DFT results

MgZn2CdSSeTe2 (P1) by HSE06 -> average distance from Mg to its 4 nearest neighbors 2.638 angstrom
BaSrTiSnO6 (F-43m) by GGA-PBEsol (remark: doubtful) -> electron effective mass m* 3.01 m_e
Ta5WC6 (C2/m), (110) surface, 8.9 Å film by MACE-MPA-0 (machine-learned potential) -> specific surface energy 2.23 J/m2
orthorhombic Al8RhIr2 (No. 71) by PET-OMat-S (machine-learned potential) -> B0 148 GPa
orthorhombic Co7Ge (No. 25) by GGA-PBEsol -> density of states N(E) averaged over approximately EF ± 0.4 eV 1.125 states/eV per atom, spin polarization near the Fermi level -51.69 %, maximum atom-resolved spin moment 1.632 μB
hexagonal ZnLaMg (No. 189) by GGA-PBEsol -> lowest zone-centre optic mode frequency (negative when imaginary) 73.38 cm⁻¹
TaWC2 (P-6m2), (11-20) surface, 4.4 Å film by HSEsol -> density of states N(E) averaged over approximately EF ± 0.2 eV 0.294 states/eV per atom
tetragonal HfFeMnSi2(100) slab (No. 119), film 7.4 angstroms in thickness by r²SCAN -> net spin moment 0.99 μB/atom
AuCu3-type UPb3 (Pm-3m), (111) surface, 10.9 Å film by r²SCAN (remark: not the ground state) -> maximum atom-resolved spin moment 2.733 μB
Ba2Sc2Sb2P (I4/mmm) by r²SCAN -> density of states N(E) averaged over approximately EF ± 0.2 eV 0.829 states/eV per atom
tetragonal Pd3Co (No. 123), Ag at the Pd position (Ag(Pd)) (next to 12 Pd), 1 out of 24 by HSE06 (remark: doubtful) -> total spin moment per cell 24.82 μB
scheelite-type RbO4I(100) slab, film 9.0 angstroms in thickness by HSE06 -> mean nearest-neighbour distance 1.931 angstrom, height difference between the highest and lowest nuclei in the film 8.584 angstrom, minimum atomic pair distance r_min 1.745 angstrom
MgCd3Se2Te2 (P3m1), neutral Te interstitial, 48-atom cell by CAM-B3LYP -> computed largest gap near EF 3.611 eV, computed highest occupied to lowest unoccupied eigenvalue gap 3.611 eV
tetragonal Cu2RhSc (No. 139) by LDA -> single-crystal elastic constant C13 131.8 GPa, single-crystal elastic constant C33 241.1 GPa, single-crystal elastic constant C44 100.2 GPa, polycrystalline Poisson's ratio ν (Hill average) 0.315, polycrystalline longitudinal sound velocity 5.616 km s⁻¹, aggregate shear-wave velocity VS 2.917 km s⁻¹
cubic Cs2SeCl6 (No. 225), neutral Se self-interstitial (Se(i)), supercell size: 36 atoms by vdW-DF2 (remark: doubtful) -> total spin moment per cell 0.249 μB, maximum atom-resolved spin moment 0.041 μB
rhombohedral KNCO(11-20) slab (No. 160), film 10.4 angstroms in thickness by BLYP -> computed energy gap 4.36 eV